Calculated properties

With HISS, we obtain for Al1 Cu2 Pt1 [I-4m2, no. 119] a density of states within about 0.2 eV of the Fermi level of 0.245 states/eV per atom and a mean Fermi velocity of 10.68 10⁵ m/s. Calculations on the (110) surface of NbWMo3 [I4mm] (4.5 Å film) with DFT-HSE06 yield a density of states within about 0.2 eV of the Fermi level of 0.844 states/eV per atom. Calculations on the (100) surface of ScSnTe [P4/nmm] (10.1 Å film) with DFT-r2SCAN yield a density of states within about 0.2 eV of the Fermi level of 0.548 states/eV per atom. With DFT-PBEsol, we obtain for a (101) slab of Fe1 Pt5 Zn4 [P4/mmm, no. 123] (11.1 Å film) a density of states within about 0.2 eV of the Fermi level of 0.457 states/eV per atom, a spin polarisation near the Fermi level of -27.87 % and a largest spin moment on one atom of 3.095 μB. With mBEEF, we obtain for a (100) slab of Au3 Zr1 [Pmmn, no. 59] (7.2 Å film) a density of states within about 0.2 eV of the Fermi level of 0.806 states/eV per atom. With DFT-PBEsol, we obtain for the (100) surface of CaMgCu [Pbcm] (5.7 Å film) a density of states within about 0.2 eV of the Fermi level of 0.712 states/eV per atom. Calculations on a (100) film of TaRuRhGe (about 8 Å thick, with Pt for the outermost Rh) with vdW-DF-C09 yield a density of states within about 0.2 eV of the Fermi level of 0.586 states/eV per atom. Calculations on a (110) slab of Ga1 Mg1 Ni1 Ru1 [F-43m, no. 216] (6.3 Å film) with BEEF-vdW yield a density of states within about 0.2 eV of the Fermi level of 0.844 states/eV per atom. With optB86b-vdW, we obtain for a (100) slab of Ag1 Ba1 Mg2 Zn1 [I4mm, no. 107] (9.1 Å film) a density of states within about 0.2 eV of the Fermi level of 0.616 states/eV per atom. With r2SCAN+SOC, we obtain for the (11-20) surface of TaW3N4 [P-6m2] (4.3 Å film) a density of states within about 0.2 eV of the Fermi level of 0.584 states/eV per atom. Calculations on a (311) slab of bcc tantalum metal (5.4 Å film) with HSE12s yield a density of states within about 0.2 eV of the Fermi level of 0.959 states/eV per atom. Calculations on Ga3 Ge2 Mg3 Pt1 [P-62m, no. 189] with DFT-HSE06 yield a density of states within about 0.2 eV of the Fermi level of 0.150 states/eV per atom. With DFT-PBEsol, we obtain for a (100) slab of Al1 Ni5 Pt6 [C2/m, no. 12] (12.9 Å film) a density of states within about 0.2 eV of the Fermi level of 1.356 states/eV per atom, a spin polarisation near the Fermi level of -46.27 % and a largest spin moment on one atom of 0.648 μB. With DFT-r2SCAN, we obtain for the (11-20) surface of TaV3Ga2C2 [P3m1] (4.4 Å film) a density of states within about 0.2 eV of the Fermi level of 0.507 states/eV per atom. With optB86b-vdW, we obtain for a (010) slab of Ag3 Bi1 Te4 [Pmn21, no. 31] (15.5 Å film) a density of states within about 0.2 eV of the Fermi level of 0.545 states/eV per atom. Calculations on a (100) slab of Ge3 Y1 [Cmcm, no. 63] (8.0 Å film) with DFT-HSE06 (remark: doubtful) yield a density of states within about 0.2 eV of the Fermi level of 0.468 states/eV per atom. Calculations on a (101) slab of Ru1 V5 W4 [P4/mmm, no. 123] (8.9 Å film) with DFT-r2SCAN yield a density of states within about 0.2 eV of the Fermi level of 0.903 states/eV per atom. With DFT-HSE06, we obtain for Al1 In2 Ir2 Ni1 Ti3 [Amm2, no. 38] a density of states within about 0.2 eV of the Fermi level of 0.113 states/eV per atom. Calculations on a (100) slab of Pt7 Ti1 [I4/mmm, no. 139] (9.7 Å film) with DFT-HSE06 yield a density of states within about 0.2 eV of the Fermi level of 0.506 states/eV per atom. With r2SCAN+D3(BJ)-ATM, we obtain for Ti6In2N [P-3m1] a density of states within about 0.2 eV of the Fermi level of 1.065 states/eV per atom. With AM05, we obtain for a (001) slab of Au5 Cu6 Zn1 [Immm, no. 71] (17.7 Å film) (remark: doubtful) a density of states within about 0.2 eV of the Fermi level of 0.313 states/eV per atom. Calculations on a (100) slab of Al2 Zr3 [P42/mnm, no. 136] (3.8 Å film) with DFT-HSE06 yield a density of states within about 0.2 eV of the Fermi level of 0.947 states/eV per atom. With DFT-r2SCAN, we obtain for a (001) slab of aluminium [P4132, no. 213] (5.2 Å film) a density of states within about 0.2 eV of the Fermi level of 0.370 states/eV per atom. With r2SCAN+rVV10, we obtain for the (001) surface of WMo2O6 [P42/mnm] (12.1 Å film) a density of states within about 0.2 eV of the Fermi level of 0.361 states/eV per atom. Calculations on a (110) slab of Au2 V3 [I4/mmm, no. 139] (8.6 Å film) with DFT-PBEsol yield a density of states within about 0.2 eV of the Fermi level of 0.793 states/eV per atom. With DFT-HSE06, we obtain for La1 Mg1 Sn1 [I4/mmm, no. 139] a density of states within about 0.2 eV of the Fermi level of 0.401 states/eV per atom. With DFT-r2SCAN, we obtain for Fe4 Ni5 [Immm, no. 71] a density of states within about 0.2 eV of the Fermi level of 0.758 states/eV per atom, a spin polarisation near the Fermi level of -60.92 % and a largest spin moment on one atom of 3.011 μB. Calculations on P2 Sc1 Zr1 [P4/mmm, no. 123] with OFR2 yield a density of states within about 0.2 eV of the Fermi level of 0.351 states/eV per atom and a mean Fermi velocity of 7.008 10⁵ m/s. Calculations on a (001) film of Ti2Rh3 (about 8 Å thick, with Ni for the outermost Rh) with DFT-r2SCAN yield a density of states within about 0.2 eV of the Fermi level of 1.132 states/eV per atom. With DFT-r2SCAN, we obtain for a (110) slab of Au4 Ca5 Pd1 [P4/mmm, no. 123] (5.0 Å film) a density of states within about 0.2 eV of the Fermi level of 0.611 states/eV per atom. With DFT-r2SCAN, we obtain for the (100) surface of Pt2PdB [Cmcm] (5.1 Å film) a density of states within about 0.2 eV of the Fermi level of 0.446 states/eV per atom. Calculations on the (100) surface of ScW [P4/nmm] (11.2 Å film) with HISS yield a density of states within about 0.2 eV of the Fermi level of 0.693 states/eV per atom.